Simulation summary

bare AlN(10-10), band of the symmetric C-H stretch of CH3 bonded to N (2 modes per cell) at the reacting site after the step SiMe3(NMe2) → SiMe3* + NMe2*, 0.9 nm² cell
functional: rev-vdW-DF2
remark: the product may have lower forms
average interatomic distance in the bonds that stretch: 1.112 Å

rutile-structured TiO<sub>2</sub> with 2 aluminum substituted for titanium and 1 missing oxygen atom per 8 formula units, lowest-energy configuration found, (101) film epitaxially strained to IrO<sub>2</sub>, space group P1, ideal rutile axes, single domain at 0 K and constant strain
functional: PBEsol
remark: the same calculation in r2SCAN+rVV10 missed its lab check; r2SCAN+rVV10 missed a lab check of how strain shifts anatase's soft mode; undoped rutile TiO2 comes out much too soft
induced OOP polarization at 1 MV/cm (dielectrically softer sense): 6.11 μC cm⁻²
stored energy density U (E = 1 MV/cm, out of plane, softer polarity): 3.04 J/cm³

LaOs2Si2 (space group I4/mmm), r2SCAN structure
functional: r2SCAN + spin-orbit coupling
⟨v<sub>F</sub>⟩: 5.42 ×10⁵ m/s

Si0.5Ge0.5(100)-(2×1), with one H on each dimer atom, after adsorbing 3.3 HF per nm², 1.23 nm² cell
functional: r2SCAN+rVV10
remark: a rebuilt layer, which a real surface needn't reach; one random arrangement of the alloy
pre-modification mean Bader charge, lifted surface Si bonded to 3 added F: 0.76 e
mean Bader charge of lifted surface Si bonded to 3 F from the added atoms, after modification: 2.55 e